Computed values

We ran PBEsol ΔSCF on r²SCAN+rVV10 geometries on a C atom (bonded to N and 3 C) of intact adsorbed tBuNH2 on hydroxylated monoclinic HfO2(-111), with 2.3 terminal OH and 2.3 bridging OH per nm² (coverage 0.76 per nm²) (remark: its lab check passed, but had no case like this) and found that its binding energy E_b of the carbon 1s level with respect to the vacuum level of the surface without adsorbates (calibrated to one measured line) is 291.33 eV. We ran r²SCAN ΔSCF on r²SCAN+rVV10 geometries on a C atom (in C6H16O4V; bonded to H, O and 2 C; one of 2 alike) of the adsorbed product of the step O-VO(OiPr)2* + H2O → O-V(OH)2(OiPr)2* (earlier: VO(OiPr)3 binds at O-H and loses OiPr as iPrOH) on α-cristobalite SiO2(101) with 4.9 single silanols per nm² (coverage 0.61 per nm²) (remark: its lab check passed, but had no case like this; the product may have lower forms) and found that its binding energy E_b of the carbon 1s level with respect to the vacuum level of the surface without adsorbates (calibrated to one measured line) is 292.02 eV.